HSE06 hybrid DFT gives interstitial O near the interface of amorphous Al2O3 on amorphous InGaZnO4 (1.5 Å into the amorphous InGaZnO4 from interface 2, bonded to 1 Al + 1 O at charge 0, bonded to 1 Al + 2 In at charge -2) (remark: one site in one model; shallow levels aren't counted; includes a wider rearrangement of the stack) a stable charge with the Fermi level at the VBM of amorphous InGaZnO4 of 0.00 e and a stable charge with the Fermi level at the CBM of amorphous InGaZnO4 of -2 e.

HSE06 hybrid DFT predicts that interstitial oxygen near the interface between amorphous SiO2 and the underlying amorphous InGaZnO4 (5.7 Å into the amorphous InGaZnO4 from interface 1, bonded to 1 In + 1 O + 1 Zn at charge +2, bonded to 2 Ga + 1 In + 1 Zn at charge -2) (remark: one site in one model; shallow levels aren't counted; includes a wider rearrangement of the stack; the defect moves or rebonds away from this site; its depth differs with its charge) has a stable charge with the Fermi level at the VBM of amorphous InGaZnO4 of 2 e and a stable charge with the Fermi level at the CBM of amorphous InGaZnO4 of -2 e.